Simulation summary

| Compound | Symmetry | Case | Theory | Remark | Result |
|---|---|---|---|---|---|
| amorphous mixed oxide of indium, gallium and zinc in the atomic proportions 1:1:4 | - | Zn atom (bonded to 4 O; 2.19 Å from the defect) at an O vacancy (charge +2; the missing O was bonded to 4 Zn; nearest metals Zn at 1.9 Å, Zn at 2.0 Å, Zn at 2.2 Å, Zn at 2.5 Å and Zn at 3.4 Å) | r2SCAN | not checked against measurements; a learned potential made the glass; includes a lasting rearrangement of the glass; without the cell's charged background, about 0.2 eV higher per unit of positive charge; with the core hole its sign may differ | initial-state Zn 1s binding-energy shift (relative to its element's mean in the defect-free film) 0.60 eV; initial-state Zn 1s binding-energy shift (relative to the same atom without the defect) 0.64 eV |
| PbZrO3 | Pbam | Sr on Zr's site | DD-RSH-CAM | a further charge may be stable | highest stable charge 0.00 e; lowest stable charge -2 e |
| Mo | Im-3m | kink in a ledge lying along [1-11] on the (110) surface plane, unreconstructed, from the vicinal (13 11 -4) and (11 7 -2) surfaces with kinks 9.0 and 7.2 Å apart and terraces 9.2 and 8.6 Å wide, mean of its two sorts of kink | LDA on rescaled PBEsol geometries | the same calculation in r2SCAN+rVV10 missed its lab check | mean distance between thermal kinks (estimated at 25 °C for independent kinks) 27000 nm |
| parallel bilayer of Bi2Te3 in AbCaB CaBcA stacking | - | sites lettered from the bottom, anions in capitals | rev-vdW-DF2 | not checked against measurements; sensitive to the choice of valence shells | interlayer spacing between the facing atomic planes 2.749 Å |
| a shorted capacitor of polar (Pca21) HfO2 (001) between Ti-ended TiN(111) electrodes | - | 8 cation planes thick, rock-salt TiN strained to fit the film, abrupt single-domain model, polarization counted from cubic fluorite, with 1/2 O removed for each outermost cation at its top interface, polarized toward the top interface | LDA on r2SCAN+rVV10 geometries | not checked against measurements; includes any change in the interface's reconstruction | energy change from the stoichiometric interface (relative to O2 at 0 K, uncorrected) 5.63 eV per O removed |
| tantalum carbide (TaC) | Fm-3m | self-supporting film (orientation (100), thickness 1.12 nm), 5 atomic layers, 300 K, current along [011] | r2SCAN | not checked against measurements | ballistic conductance per width (Fermi level shifted by -0.2 eV) 14.5 G₀/nm; ballistic conductance per width (Fermi level shifted by -0.1 eV) 14.7 G₀/nm; ballistic conductance per width (Fermi level shifted by +0.1 eV) 15.1 G₀/nm; ballistic conductance per width (Fermi level shifted by +0.2 eV) 15.3 G₀/nm |
| 4H-polytype SiC(000-1) with a single H on each top C atom, after it has adsorbed 6.1 O per nm² | - | removal of one surface atom as Si(g), 0.98 nm² cell | rev-vdW-DF2//r2SCAN+rVV10 | not checked against measurements; a rebuilt layer, which a real surface needn't reach; an upper bound; on the hexagonally stacked one of this polytype's two terraces; this coverage is unstable against its neighbours, or a lower structure was missed | removal energy (at the easiest site found, with any ligands taken from the surface) 9.64 eV |
| monoclinic As2Se3 | P21/c | Be on As's site, on the 4e site with 3 Se neighbours at a mean 2.42 Å | HSE06 | not checked against measurements | transition level above valence band (+1/-1) 0.51 eV; transition level below conduction band (+1/-1) 1.53 eV |
| beta-Ga2O3 | - | complex of Zn on the Ga site and Mg on the Ga site (ZnGa–MgGa), charge -1, spin 1/2, on the Ga site with 4 O at a mean 1.84 Å and the Ga site with 6 O at a mean 2.00 Å, about C1 symmetry, nucleus: Zn with 4 O at 1.89 to 1.99 Å, part of the defect, 1.99 Å from the atom with the most spin | r2SCAN on HSE06 geometries | the isotropic part lacks core polarization | isotropic ⁶⁷Zn hyperfine coupling a -14.1 MHz; axial ⁶⁷Zn hyperfine coupling b (A∥ = a + 2b) -2.51 MHz |
| rutile SnO2 | - | complex of Sb on the Sn site and Ga on the Sn site (SbSn–GaSn), charge +1, spin 1/2, about Cs symmetry, nucleus: Sb with 6 O at 1.97 to 2.01 Å, part of the defect, 4.88 Å from the atom with the most spin | HSE06 | - | quadrupole coupling eQVzz/h of ¹²¹Sb 74.1 MHz; field-gradient asymmetry η 0.47; net spin on the atom (in its Voronoi cell) 0.000 electrons |
| amorphous mixed oxide of indium, gallium and zinc in the atomic proportions 3:2:1 | - | In atom (bonded to 6 O; 3.88 Å from the defect) at an O vacancy (charge +2; the missing O was bonded to 1 In and 2 Ga; nearest metals In at 2.3 Å, Ga at 2.3 Å, Ga at 2.4 Å, In at 2.9 Å and In at 3.4 Å) | LAK on r2SCAN geometries | such values missed their lab check, which had only other elements; a learned potential made the glass; includes a lasting rearrangement of the glass | quadrupole coupling C_Q of ¹¹⁵In 177 MHz |
| reaction W((CH3)3CN)2(N(CH3)2)2(g) + 3 SiH2Cl2(g) → WSi2(s) + 2 CH3C(CH2)CH3(g) + 2 CH3NCH2(g) + SiCl2(g) + 4 HCl(g) + 2 NH3(g) | - | - | r2SCAN+rVV10//rev-vdW-DF2 | this method missed its lab check, putting depositions too far uphill | electronic reaction energy 6.50 eV; reaction free energy with each gas at 1 bar (200 °C) 1.31 eV; reaction free energy with each gas at 1 bar (300 °C) 0.29 eV; reaction free energy with each gas at 1 bar (400 °C) -0.72 eV |